DFT results

tungsten (#229), shear plane (123), shear direction [11-1], remaining stresses zero by r²SCAN → length of the most stretched W–W bond at 17.5% shear strain 2.984 Å, length of the most stretched W–W bond at 21% shear strain 3.035 Å, length of the most stretched W–W bond at 22.5% shear strain 3.056 Å, length of the most stretched W–W bond at 24.5% shear strain 3.080 Å, length of the most stretched W–W bond at 28% shear strain 3.114 Å